When Ni$_2$La$_9$As$_6$Te$_2$ (space group R$\bar{3}$m) is calculated with r2SCAN, the atomic volume is 29.0 Å3/atom. When HgMgSiS$_4$ (space group I$\bar{4}$) is calculated with r2SCAN, the atomic volume is 24.2 Å3/atom. We ran r2SCAN+D4 on La$_2$GeICl (space group R3m) and found that its atomic volume is 34.5 Å3/atom. We ran r2SCAN+rVV10 on the palladium hafnium selenide PdHfSe$_2$ (space group P$\bar{3}$m1) and found that its atomic volume is 19.4 Å3/atom. We ran r2SCAN on the rubidium silver aluminum carbide Rb$_2$AgAlC$_6$ (space group Pmm2) and found that its atomic volume is 21.9 Å3/atom. When the titanium fluoride Ti$_7$F$_{27}$ (space group R$\bar{3}$) is calculated with r2SCAN+U, the atomic volume is 13.2 Å3/atom. When magnesium bromate (Mg(BrO$_3$)$_2$) (space group Fdd2) is calculated with r2SCAN, the atomic volume is 12.9 Å3/atom. When PdCuSn (space group F-43m) is calculated with r2SCAN, the atomic volume is 18.6 Å3/atom. We ran r2SCAN on GdCu4Au (space group F-43m) and found that its atomic volume is 14.9 Å3/atom. When the lutetium nickel silicide Lu$_2$Ni$_{11}$Si$_6$ (space group R$\bar{3}$m) (non-spin-polarized) is calculated with r2SCAN, the atomic volume is 12.2 Å3/atom. We ran HSE06 on Na2Sr2W3O12 (space group P1) and found that its atomic volume is 16.2 Å3/atom. We ran HSE06 on Sr2OTe (space group I-42d) and found that its atomic volume is 28.8 Å3/atom.